{"formula": "fluorine-terminated m-HfO2(001) with a bridging F density of 7.6 nm⁻²", "case": "surface Hf atom (bonded to 4 O and 2 F, and to O of the adsorbate; 1.0 Å below the adsorbate-free surface's top heavy atom) beside intact adsorbed iPrOH, surface concentration Γ = 0.95 nm⁻²", "xc": "PBEsol ΔSCF on r²SCAN+rVV10 geometries", "remark": "its lab check passed, but had no case like this; one of several forms of this termination; the surface is metastable, as it has a lower form; its calibration, in a metal, may not carry over; less sure for a transition metal in a compound", "Hf 4f7/2 BE (vs. E_vac of the adsorbate-free surface, one-point calibration to experiment) [eV]": 22.27}